Calculated properties

Al6N2P2SbAs (P1) by r2SCAN => cell volume per atom 17.9 Å3/atom
InS₄Sb (P2/m, #10), -1% [010] uniaxial strain by HSE06+D3 => cell volume per atom 23.2 Å3/atom
MgS₃Zn₂ (P3m1, #156) by HSE06 => lowest Γ-point phonon frequency excluding acoustic modes (imaginary reported as negative) 40.50 cm^-1
AgCuGeHgS₄ (I-4, #82) by HSE12s => cell volume per atom 21.7 Å3/atom